Calculated properties

MgZn2S3 (Imm2) | r²SCAN | frequency of the strongest Raman-active phonon 104 cm⁻¹ | area percentage of the strongest Raman peak 36 | Raman scattering efficiency of the most intense mode 22 ×10⁻⁹ per cm per sr | total Raman scattering efficiency 61 ×10⁻⁹ per cm per sr | isotropic average of the electronic dielectric tensor 4.80
ZrFe4Al8 (I4/mmm) | r²SCAN | 298 K rms displacement ⟨u_c²⟩^(1/2) of zirconium atoms 0.067 Å | root-mean-square displacement of zirconium perpendicular to the c axis at 298 K 0.073 Å | 298 K rms displacement ⟨u_c²⟩^(1/2) of iron atoms 0.060 Å | root-mean-square displacement of iron perpendicular to the c axis at 298 K 0.062 Å | 298 K rms displacement ⟨u_c²⟩^(1/2) of aluminum atoms 0.075 Å | root-mean-square displacement of aluminum perpendicular to the c axis at 298 K 0.072 Å